Computed values

| Crystal | Symmetry | System | Functional | Remark | Smallest-magnitude principal value of the ³³S hyperfine tensor [MHz] | ³³S HFC tensor principal component (intermediate in magnitude) [MHz] | ³³S HFC tensor principal component (largest in magnitude) [MHz] |
|---|---|---|---|---|---|---|---|
| m-HfO2 | - | S-Sn pair (S_O–Sn_Hf), charge -1, spin 1/2, on the O site with 3 Hf at a mean 2.08 Å, about C1 symmetry, nucleus: S with 1 Sn at 2.38 Å, 3 Hf at 2.39 to 3.06 Å and 1 O at 2.69 Å, part of the defect, 2.38 Å from the atom with the most spin | HSE06 | this charge is never the stable one; the isotropic part lacks core polarization | 28.7 | 29.0 | 74.7 |
| diamond cubic Si | Fd-3m | S on Si's site, charge +1, spin 1/2, about Td symmetry, nucleus: S with 4 Si at 2.44 Å, part of the defect, 2.44 Å from the atom with the most spin | HSE06 | the isotropic part lacks core polarization | 328 | 328 | 328 |
| β-Ga2O3 | - | In-S pair (In_Ga–S_O), charge +1, spin 1/2, on the O site with 3 Ga at a mean 1.91 Å and the Ga site with 6 O at a mean 2.00 Å, about C1 symmetry, nucleus: S with 2 Ga at 2.23 to 2.34 Å, 1 O at 2.39 Å and 1 In at 2.53 Å, part of the defect and with the most spin | HSE06 | this charge is never the stable one; the isotropic part lacks core polarization | 58.7 | 59.6 | 203 |